Simulation summary

| Crystal | Symmetry | Functional | Electron MFP at room temperature from r²SCAN [nm] |
|---|---|---|---|
| LiMg2Ag | #225 | phonons alone in r2SCAN, at 300 K | 21.3 |
| NaCo2As2 | #139 | phonons alone in r2SCAN, at 300 K | 6.7 |
| Ni9In6Ga2Sn | #191 | phonons alone in r2SCAN, at 300 K | 17.6 |
| Li2RhAs | #216 | phonons alone in r2SCAN, at 300 K | 2.3 |